1. α-cristobalite SiO2(101) with 4.9 single silanols per nm², band of the symmetric Si-C stretch of CH3 bonded to Si (mixed with the symmetric Si-O stretch of O bonded to two Si; one mode per cell) at the reacting site before the step O-SiMe3* + Si2Cl6 → O-Si(SiCl3)Cl2* + SiMe3Cl (earlier: SiMe3(NMe2) binds at O-H and loses NMe2 as HNMe2; SiCl3 = trichlorosilyl), 1.6 nm² cell: PBEsol average length of the stretching bonds 1.864 Å